Simulation summary

Compound, Space group, System, Functional, Result
SrRuRhP₂ (100) surface, "I-4m2, #119", film 5.9 angstroms in thickness, r2SCAN+SOC, E_vac − E_F 4.1 eV
HfTaSb₂, "P2₁, #4", -, PBEsol, B_0 140 GPa
Zr₃Ta₂AlC₂, "P3m1, #156", "Ga on the Al site, 1/4 substitution", PET-MAD-S 1.6 (machine-learned potential), substitution energy -0.1 eV
Ca₂ZrO₄ (010) surface, "Pbam, #55", film 4.9 angstroms in thickness, r2SCAN+D3(BJ)-ATM, E_vac − E_VBM 5.1 eV